We ran r2SCAN+D4+SOC on the V_Se (q = 0) defect (site 1 of 5) in Zn₆Se₅Te (Cm, #8) (36-atom supercell, referenced to the pure elements) (remark: doubtful: it includes the strain energy of another functional's geometry) and found that its energy of formation is 3.92 eV.

When FeCo2Ni2 (I4mm) is calculated with PBEsol, the C13 is 180.5 GPa, the C33 is 321.6 GPa, the C44 is 147.5 GPa, the highest spin moment of any atom is 2.514 μ_B, the polycrystalline Poisson's ratio ν (Hill average) is 0.295 and the polycrystalline longitudinal sound velocity is 6.284 km s⁻¹.

When the (010) CaLaO₄ surface (Cm, #8) (thickness t = 4.0 Å) is calculated with r2SCAN (remark: doubtful: it includes the strain energy of another functional's geometry), the γ_surf is 0.84 J/m^2.

We ran LDA on In₃Sn₃GaBi (Pmm2, #25) (remark: doubtful: it includes the strain energy of another functional's geometry) and found that its energy relative to the composition-weighted average of In₆GaBi and Sn₆GaBi in their P4/mmm forms is -5.342 meV per atom.

When the (112̄0) ordered Rb₀.₅K₁.₅NaAs surface (P3m1, #156) (thickness t = 13.3 Å) is calculated with HISS, the theoretical electronic band gap is 0.56 eV.

When the (112̄0) ZrCo₂P₂ surface (P3̄m1, #164) (thickness t = 3.6 Å) is calculated with r2SCAN, the γ_surf is 1.94 J/m^2.

We ran PET-OMat-S (machine-learned potential) on the (100) V₅GaAl₂ surface (I4/mmm, #139) (thickness t = 3.7 Å) and found that its γ_surf is 1.80 J/m^2.

When the Al_Ti (q = 0) defect in Hf₄Ti₂Al₃C₃ (C2/c, #15) (simulation box of 24 atoms) is calculated with r2SCAN, the average DOS within approximately ±0.4 eV of the Fermi level is 0.360 states/eV per atom.